First-principles data

When the dissociation of adsorbed CH3OH into adsorbed CH2OH and H on Rh(211) with 1.7 preadsorbed Cp ligands per nm² (in-plane cell area 1.78 nm²) is calculated with harmonic transition-state theory on optB88-vdW//rev-vdW-DF2 (remark: the same calculation in rev-vdW-DF2 missed its lab check on clean surfaces' barriers; the search may have missed a lower arrangement of the layer), the log10(k_f/s⁻¹) at 200 °C is 7.0, the log10(k_f/s⁻¹) at 300 °C is 7.8, the log10(k_f/s⁻¹) at 400 °C is 8.5 and the log10(k_rev/s⁻¹) at 300 °C, per site at unit coverages is 4.6.

We ran harmonic transition-state theory on optB88-vdW//rev-vdW-DF2 on the HCOOH* → HCO* + OH* elementary step on ruthenium (0001) with 1.3 1,3-cyclohexadiene molecules per square nanometre (1.59 nm² cell, chd: 1,3-cyclohexadiene) (remark: the same calculation in rev-vdW-DF2 missed its lab check on clean surfaces' barriers; the search may have missed a lower arrangement of the layer) and found that its log10(k_f/s⁻¹) at 200 °C is 10.9, its log10(k_f/s⁻¹) at 300 °C is 11.1 and its log10(k_f/s⁻¹) at 400 °C is 11.3.